Simulation summary

FeMnGe2 in P2_1, #4, (110) surface by DFT-r2SCAN => surface energy 0.95 J/m2
Li2Mo3S4 in P1, (010) surface by r2SCAN+rVV10 => surface energy 0.72 J/m2
ZnMoN2 in P63mc, (0001) surface by DFT-r2SCAN => surface energy 2.19 J/m2
SbI in C2/m, (101) surface by r2SCAN+rVV10 => surface energy 0.15 J/m2
L12 Co3Ti in Pm-3m, #221, (110) surface by DFT-r2SCAN => surface energy 2.69 J/m2
TlAu5 in P6/mmm, #191, (21-30) surface by DFT-r2SCAN => surface energy 0.66 J/m2
CuHgTe2 in I-42d, (114) surface by DFT-r2SCAN => surface energy 0.29 J/m2
Ca(N3)2 (calcium azide) in Fddd, #70, (113) surface by DFT-r2SCAN => surface energy 0.32 J/m2